TiZr2HfS8 (C222) by GGA-PBEsol -> calculated electronic band gap 0.00 eV
zinc telluride, (10-10) thin film, approximately 11 Å thick, with Se on the outermost Te sites by PBE+D3 -> ionization energy 5.48 eV
Al2Au2EuK (Cm), (010) surface plane, 7.3 Å slab by GGA-PBE -> net spin moment 1.19 μ_B/atom
zinc-blende ZnSe (F-43m) by HSE06@PBE -> calculated largest Eg near the Fermi energy 2.108 eV, calculated HOMO-LUMO energy gap ΔEHL 2.108 eV [experimental value: band gap = 2.8 eV (cubic)]
Mg4GeSiO8 (P3m1), neutral Si-on-Mg antisite (site 1 of 2), supercell size: 28 atoms by PBE0@PBE (remark: doubtful) -> calculated largest Eg near the Fermi energy 2.747 eV
SnMn3 (P63/mmc), (0001) surface plane, 4.3 Å slab by DFT-LDA (remark: doubtful: it includes the strain energy of another functional's geometry) -> γ_surf 2.36 J/m2
zinc-blende AlP (F-43m), (110) surface, 3.9 Å film by GGA-PBE (remark: doubtful: it includes the strain energy of another functional's geometry) -> γ_surf 0.71 J/m2
TiTaSe4 (P-6m2), neutral native Ti interstitial, supercell size: 24 atoms by DFT-LDA -> average DOS within approximately ±0.4 eV of the Fermi level 0.613 states/eV per atom
TiNi2Al (Fm-3m) by AM05 -> average DOS within approximately ±0.4 eV of the Fermi level 0.789 states/eV per atom
TiZrSi2N4O2 (P1) by GGA-PBEsol -> me* 2.47 m₀
B20 MnSi (P213), (001) surface, 4.5 Å film by GGA-PBE -> average DOS within approximately ±0.2 eV of the Fermi level 0.643 states/eV per atom, spin polarization ratio near the Fermi energy -20.78 %, largest local spin magnetic moment μ_spin 2.853 μ_B
Al2AsSb (P1), neutral Sb-on-Al antisite (site 2 of 6), 24-atom cell, from the pure elements by SCAN (remark: doubtful: it includes the strain energy of another functional's geometry) -> energy of formation 2.01 eV